| formula | symmetry | system | measured | functional | remark | heat of formation [eV/atom] |
|---|---|---|---|---|---|---|
| SrCaCu4O4 | I-4m2 | - | - | HSE06 hybrid DFT | - | -1.47 |
| F<sub>3</sub>H<sub>3</sub>InN | Aem2 | - | - | r2SCAN meta-GGA | - | -1.65 |
| ordered PbSe<sub>0.4</sub>Te<sub>0.6</sub> | I4/mmm | - | - | revTPSS | doubtful: it includes the strain energy of another functional's geometry | -0.45 |
| intermetallic CuInSn<sub>2</sub> | P4/mmm | - | - | AM05 | - | 0.09 |
| ordered BaSr<sub>0.75</sub>Ca<sub>0.25</sub>Bi | I-42m | - | - | DFT (PBEsol) | - | -0.75 |
| intermetallic RuCoCu | P-3m1 | - | - | SevenNet-0 (machine-learned potential) | - | 0.08 |
| CuInS<sub>4</sub>Sb | Imma | - | - | BEEF-vdW | - | -0.38 |
| KRb2At3 | P-3m1 | - | - | rev-vdW-DF2 | doubtful: it includes the strain energy of another functional's geometry | -1.54 |
| Br<sub>6</sub>Cs<sub>2</sub>Ge | Fm-3m | - | - | BLYP+D3(BJ) | doubtful: it includes the strain energy of another functional's geometry | -1.58 |
| beta-OsP<sub>4</sub> | - | - | - | HSE06 hybrid DFT | doubtful: it includes the strain energy of another functional's geometry | -0.52 |
| gallium telluride (Ga<sub>2</sub>Te<sub>5</sub>) | Cmc2<sub>1</sub> | - | - | r2SCAN+D3(BJ) | - | -0.28 |
| intermetallic Sc<sub>2</sub>Ni<sub>2</sub>Zn | Immm | - | - | mBEEF | doubtful: it includes the strain energy of another functional's geometry | -0.54 |
| ScZrBi | P4/nmm | - | - | DFT (PBEsol) | - | -0.56 |
| AlAsIn<sub>5</sub>P<sub>5</sub> | R3 | - | - | DFT (PBEsol) | - | -0.26 |
| lanthanum aluminum germanide (La<sub>8</sub>Al<sub>2</sub>Ge) | C2/m | - | - | PET-OMAD-S (machine-learned potential) | - | -0.37 |
| intermetallic Co<sub>2</sub>PdAu<sub>5</sub>Ni<sub>6</sub> | C2 | - | - | HSE06 hybrid DFT | doubtful: it includes the strain energy of another functional's geometry | -0.07 |
| Zr3PtCu2Al3 | P-62m | - | - | GAM | doubtful: it includes the strain energy of another functional's geometry | -0.47 |
| barium lanthanum antimonide (BaLa<sub>5</sub>Sb<sub>6</sub>) | C2/m | - | - | HSE06 hybrid DFT | doubtful: it includes the strain energy of another functional's geometry | -1.40 |
| iron germanide (Fe<sub>3</sub>Ge) | Fm-3m | - | - | PET-OMat-S (machine-learned potential) | - | -0.10 |
| Y5ScAs3Te3 | Cm | - | - | WC | doubtful: it includes the strain energy of another functional's geometry | -1.57 |
| ordered In<sub>0.6</sub>Ga<sub>0.4</sub>Te<sub>0.6</sub>Se<sub>0.4</sub> | I4/mmm | - | - | HSE06 hybrid DFT | doubtful: it includes the strain energy of another functional's geometry | -0.33 |
| ordered Ga<sub>0.25</sub>Al<sub>0.75</sub>P<sub>0.5</sub>Sb<sub>0.5</sub> | Cm | - | - | DFT (PBEsol) | - | -0.26 |
| lanthanum palladium platinum germanide (La<sub>6</sub>Pd<sub>3</sub>PtGe<sub>4</sub>) | C2 | - | - | r2SCAN meta-GGA | - | -0.97 |
| thallium aluminum molybdenum oxide (TlAlMo<sub>2</sub>O<sub>8</sub>) | P-3m1 | - | - | HSE06 hybrid DFT | doubtful: it includes the strain energy of another functional's geometry | -2.14 |
| LaRhNiSnAs | P4/nmm | - | - | r2SCAN meta-GGA | - | -0.87 |
| CsRbPtBi2 | Cmcm | - | - | DFT-LDA | doubtful: it includes the strain energy of another functional's geometry | -0.36 |
| intermetallic FeCo<sub>5</sub>Ni<sub>2</sub> | I4/mmm | - | - | r2SCAN+rVV10 | doubtful: it includes the strain energy of another functional's geometry | -0.01 |
| ordered Ba<sub>0.5</sub>Ca<sub>0.5</sub>MgBi<sub>2</sub> | Imma | - | - | r2SCAN meta-GGA | - | -0.70 |
| zirconium telluride (ZrTe) | P4/nmm | 2D form, 1-layer slab | - | HSE06+D3(BJ) | doubtful: it includes the strain energy of another functional's geometry | -0.82 |
| barite-type O<sub>4</sub>SSr | - | - | formation enthalpy -1444 kJ/mol (celestine, 298 K) | HSE06 hybrid DFT | - | -2.31 |
| Bi<sub>2</sub>O<sub>8</sub>SbV | I-4 | - | - | HSE06 hybrid DFT | - | -1.57 |
| scandium sulfide (Sc<sub>3</sub>S<sub>2</sub>) | R-3c | - | - | DFT-LDA | doubtful: it includes the strain energy of another functional's geometry | -1.64 |